Ag in bcc W at the Σ = 3 symmetric tilt boundary, GB plane (112), rotation axis [1$\bar{1}$0], one segregated atom for every 0.74 nm² of boundary / RPBE (remark: the same calculation in r2SCAN missed its lab check) / energy change on moving the solute from a substitutional site in bulk W to the most stable segregation site: -0.47 eV